dihafnium silicide (Hf2Si) (I4/mcm), element: Hf by r2SCAN, harmonic => root-mean-square displacement of Hf along one axis at 298 K by r2SCAN 0.057 Å